Simulation summary

Within HSE06, the (110) MnFePtNi<sub>3</sub> surface (P4mm) (3.7 Å thick film) is found to have a DOS near E<sub>F</sub> (about ±0.2 eV) of 0.212 states/eV per atom, a degree of spin polarisation around E<sub>F</sub> of -6.03 % and a maximum local spin moment of 4.211 μ_B. InGa2Sn (P4/nmm) was studied in HSE06 (remark: doubtful), where its DOS near E<sub>F</sub> (about ±0.2 eV) equals 0.463 states/eV per atom. the (110) Y<sub>5</sub>Ru<sub>4</sub>Ga surface (P4/mmm) (9.6 Å thick film) was studied in r2SCAN (remark: doubtful), where its DOS near E<sub>F</sub> (about ±0.2 eV) equals 0.762 states/eV per atom. the (11-20) IrRhZn<sub>4</sub>Si<sub>2</sub> surface (P-6m2) (10.1 Å thick film) was studied in r²SCAN+SOC, where its DOS near E<sub>F</sub> (about ±0.2 eV) equals 0.297 states/eV per atom. The (10-10) surface of Hf2Mn3Fe (P63/mmc) (12.5 Å film) was studied in r2SCAN, where its DOS near E<sub>F</sub> (about ±0.2 eV) equals 0.807 states/eV per atom, its degree of spin polarisation around E<sub>F</sub> equals -33.95 % and its maximum local spin moment equals 3.931 μ_B. Within r²SCAN+rVV10, the (010) surface of TiNbNi (Ima2) (9.1 Å film) is found to have a DOS near E<sub>F</sub> (about ±0.2 eV) of 1.145 states/eV per atom. A thin film exposing the (001) face of ScTi<sub>3</sub> (film thickness ca. 9 Å, {0001} surface in the underlying hexagonal setting, Sn substitution at the outermost Sc positions) was studied in PBEsol, where its DOS near E<sub>F</sub> (about ±0.2 eV) equals 1.228 states/eV per atom, its degree of spin polarisation around E<sub>F</sub> equals 1.09 % and its maximum local spin moment equals 0.046 μ_B. A (0001) film of Ni2AgIn2 (about 10 Å thick (on the ordered crystal's own axes), with Al for the outermost In) was studied in LDA, where its DOS near E<sub>F</sub> (about ±0.2 eV) equals 0.610 states/eV per atom. Within r2SCAN, the (311) Cu3Au-type MnPt<sub>3</sub> surface (4.7 Å thick film) is found to have a DOS near E<sub>F</sub> (about ±0.2 eV) of 0.912 states/eV per atom, a degree of spin polarisation around E<sub>F</sub> of 23.10 % and a maximum local spin moment of 4.144 μ_B. the (101) Hf<sub>5</sub>Fe<sub>4</sub>Pd surface (P4/mmm) (6.0 Å thick film) was studied in r²SCAN+rVV10, where its DOS near E<sub>F</sub> (about ±0.2 eV) equals 0.687 states/eV per atom. the (10-10) Ta<sub>2</sub>Fe<sub>3</sub>Co surface (P6<sub>3</sub>/mmc) (12.2 Å thick film) was studied in r2SCAN, where its DOS near E<sub>F</sub> (about ±0.2 eV) equals 0.950 states/eV per atom, its degree of spin polarisation around E<sub>F</sub> equals 6.07 % and its maximum local spin moment equals 3.058 μ_B. Within r²SCAN+SOC, the (10-10) TiPd<sub>2</sub>In surface (P6<sub>3</sub>/mmc) (11.4 Å thick film) is found to have a DOS near E<sub>F</sub> (about ±0.2 eV) of 0.658 states/eV per atom. Within r2SCAN, the (11-20) BaIr surface (P6<sub>3</sub>/mmc) (10.5 Å thick film) (remark: doubtful) is found to have a DOS near E<sub>F</sub> (about ±0.2 eV) of 0.530 states/eV per atom. TaIr5 (Cmmm) was studied in r²SCAN+rVV10, where its DOS near E<sub>F</sub> (about ±0.2 eV) equals 0.555 states/eV per atom. Within HSEsol, the (001) In<sub>2</sub>Cu<sub>2</sub>Sn surface (C2/c) (8.6 Å thick film) is found to have a DOS near E<sub>F</sub> (about ±0.2 eV) of 0.355 states/eV per atom. Within PBEsol, Ca<sub>5</sub>Au<sub>4</sub>In (P4/mmm) is found to have a DOS near E<sub>F</sub> (about ±0.2 eV) of 0.592 states/eV per atom, an arithmetic mean of the Voigt and Reuss shear moduli of 22.71 GPa, an E<sub>VRH</sub> of 59.59 GPa, a c<sub>11</sub> of 71.16 GPa, a c<sub>12</sub> of 45.45 GPa and a c<sub>13</sub> of 42.22 GPa. the (001) B19 MoRh surface (Pmma) (4.8 Å thick film) was studied in HISS, where its DOS near E<sub>F</sub> (about ±0.2 eV) equals 1.030 states/eV per atom. the (110) MgAu<sub>2</sub>Sn surface (Fm-3m) (4.8 Å thick film) was studied in MVS, where its DOS near E<sub>F</sub> (about ±0.2 eV) equals 0.422 states/eV per atom. A (110) film of MgLaNiAl (about 8 Å thick (on the ordered crystal's own axes), with Ga for the outermost Al) was studied in HSE06, where its DOS near E<sub>F</sub> (about ±0.2 eV) equals 0.490 states/eV per atom. Within LDA, a nanosheet of NbFe<sub>2</sub>Te<sub>3</sub> (P2<sub>1</sub>/m) (1 layer thick) is found to have a DOS near E<sub>F</sub> (about ±0.2 eV) of 0.480 states/eV per atom, a degree of spin polarisation around E<sub>F</sub> of -22.75 % and a maximum local spin moment of 2.399 μ_B. SrNi<sub>2</sub>In<sub>2</sub> (C2/m) was studied in WC, where its DOS near E<sub>F</sub> (about ±0.2 eV) equals 0.678 states/eV per atom. Within PBEsol, GeSi<sub>3</sub>C<sub>3</sub>Sn (Amm2) is found to have a DOS near E<sub>F</sub> (about ±0.2 eV) of 0.106 states/eV per atom, an arithmetic mean of the Voigt and Reuss shear moduli of 83.58 GPa, an E<sub>VRH</sub> of 209.7 GPa, a Poisson's ratio (Voigt–Reuss–Hill average) of 0.254, a Vickers hardness H<sub>V</sub> from an empirical formula of 12.62 GPa and a v<sub>L</sub> (polycrystal) of 7.387 km s⁻¹. V<sub>7</sub>Sn (I4/mmm) was studied in LDA, where its DOS near E<sub>F</sub> (about ±0.2 eV) equals 1.339 states/eV per atom. the (110) RhPtPd<sub>2</sub>Ga<sub>2</sub> surface (Pmc2<sub>1</sub>) (10.8 Å thick film) was studied in PBEsol, where its DOS near E<sub>F</sub> (about ±0.2 eV) equals 0.560 states/eV per atom.